amorphous In-Zn oxide (In:Zn = 1:3), nearest metal to an H on metal at an O vacancy holding one H (charge -1; with two electrons trapped on metals) by HSE06 ΔSCF on r2SCAN geometries (remark: not checked against measurements; a learned potential made the glass; most sites may ionize in a larger cell; some sites include a lasting rearrangement of the glass; most sites are probably less stable than at charge +1) => 1σ scatter in ΔEB(Zn 2p) over 8 sites where the atom is Zn 0.30 eV